Formula  System  Method  Remark  Result
the reaction CHCO* → CHC* + O* on Ru(0001) precovered with 11.8 O per nm²  1.02 nm² cell  r2SCAN+rVV10//rev-vdW-DF2  the same calculation in rev-vdW-DF2 missed its lab check on clean surfaces' barriers; an adsorbed state may be short-lived  activation barrier from the adsorbed reactant 2.46 eV
NHN on N-terminated ε-TaN(10-11)  -  rev-vdW-DF2  this method missed its lab check  formation energy (against NH3(g) and H2(g)) -0.74 eV
2-cation-layer rutile (P42/mnm) GeO2(100) slab in vacuum  bare  r2SCAN on r2SCAN+rVV10 geometries  not checked against measurements; the film left that phase as it relaxed, and what it became depends on the search  excess energy per surface area (mean of both faces, relative to the crystal) 0.763 J/m²; energy relative to the bulk rutile (P42/mnm) phase 602.8 meV per cation; magnitude of the difference between its faces' vacuum levels 0.00 eV
gas-phase formation of Zn(SiH3)(CH3) and CH4 from Zn(CH3)2 and SiH4 by silylation  -  ωB97X-D3(BJ)  -  reaction entropy at 298 K and 1 bar -0.2 J/(mol K); zero-point contribution to the reaction enthalpy 6.5 kJ/mol
Ge–H bond breaking by F⁻ attack on GeH(SiH3)(OH)-H in water (cluster model for SiGe)  3 further explicit waters, etchant at 1 mol/L, associative path  DLPNO-CCSD(T)/CBS//B3LYP-D4 plus ωB97M-V/SMD solvation  this method missed its lab check  Gibbs energy of the reactant complex relative to the separated reactants (25 °C) 29.5 kJ/mol; Gibbs energy of the first intermediate relative to the separated reactants (adduct, 25 °C) 55.2 kJ/mol; Gibbs energy of the second intermediate relative to the separated reactants (with the bond broken and a new group on the center, 25 °C) 153.4 kJ/mol; Gibbs energy of the third transition state relative to the separated reactants (H transfer, 25 °C) 151.0 kJ/mol; Gibbs energy of the product complex relative to the separated reactants (25 °C) 41.1 kJ/mol
zinc-blende ZnS(110), with one H2S for each top Zn, a third of them split into SH and H  reaction S-H* + SiMe3(NMe2) → S-SiMe3* + HNMe2 (first ligand exchange), 1.22 nm² cell  r2SCAN+rVV10  not checked against measurements; the reference surface relaxed to a lower form  adsorption energy before reaction (negative if bound) -0.44 eV; reaction energy (from the separated reactants to the separated products) 1.31 eV; reaction energy (from the separated reactants to the separated products, at the best site found) -0.45 eV; reaction energy (from the separated reactants to the adsorbed products, before desorption) 0.87 eV; desorption energy of the gaseous product 0.44 eV
amorphous In-Ga-Zn oxide (In:Ga:Zn = 2:3:1)  metal with the most spin at an O vacancy (charge +1)  r2SCAN meta-GGA  not checked against measurements; a learned potential made the glass; this method's Ga and In couplings were 30 to 70% too small in two measured radicals; the isotropic part lacks core polarization; such forms are almost never the stable ones; some sites may ionize in a larger cell  isotropic ⁶⁹Ga hyperfine coupling (highest of 16 sites where that is Ga) 2655 MHz; scatter (1σ) of the isotropic ⁶⁹Ga hyperfine coupling (over 16 sites where that is Ga) 624 MHz
amorphous InGaZnO4  Zn atom (bonded to 4 O; 3.51 Å from the defect) at interstitial H (charge -1; as a hydroxyl; nearest metals Ga at 2.4 Å, Zn at 2.6 Å, In at 2.8 Å, Ga at 3.1 Å and Zn at 3.3 Å)  r2SCAN meta-GGA  not checked against measurements; a learned potential made the glass; metals trap two of the electrons, and in HSE06 such forms are almost never as stable as charge +1; includes a lasting rearrangement of the glass; without the cell's charged background, about 0.2 eV higher per unit of positive charge; with the core hole its sign may differ  initial-state Zn 1s binding-energy shift (relative to its element's mean in the defect-free film) 0.24 eV; initial-state Zn 1s binding-energy shift (relative to the same atom without the defect) 0.03 eV
an O vacancy in amorphous In-Ga-Zn oxide (In:Ga:Zn = 3:2:1)  174-atom sample no. 1  r2SCAN + transition-state theory  a learned potential made the glass; not checked against measurements  log10 of the defect's diffusivity in cm²/s (at 100 °C, Fermi level at the conduction band minimum, with trapping at charge 0) -16.9; log10 of the defect's diffusivity in cm²/s (at 200 °C, Fermi level at the conduction band minimum, with trapping at charge 0) -13.6; log10 of the defect's diffusivity in cm²/s (at 300 °C, Fermi level at the conduction band minimum, with trapping at charge 0) -11.5; log10 of the defect's diffusivity in cm²/s (at 400 °C, Fermi level at the conduction band minimum, with trapping at charge 0) -10.0
gas-phase dissociative electron attachment e⁻ + MnMe(CO) → MnMe⁻ + CO  -  CCSD(T)//ωB97X-D3(BJ)  not checked against measurements; spin-contaminated; a structure keeps a stray imaginary mode  thermochemical threshold energy at 0 K -0.36 eV
bare Cu2O(111)  -  HSE06//r2SCAN+rVV10  the surface is metastable, as it has a lower form; a thin slab's edges, which may be those of its other face  valence band maximum relative to the vacuum level -5.80 eV; conduction band minimum relative to the vacuum level -3.76 eV
amorphous Ga2O3  mean spectrum of 8 random O atoms, defect-free, quenched sample 1, 1 eV broadening, energy scale calibrated to ZnO's measured peak  LAK with a full core hole on r2SCAN geometries  such values missed their lab check; a learned potential made the glass  onset of the O K-edge absorption (where the cross-section reaches 0.25 Mb) 532.95 eV; centroid of the O K-edge absorption (over 528 to 548 eV) 539.00 eV; peak energy of the O K-edge absorption (the only peak) 534.8 eV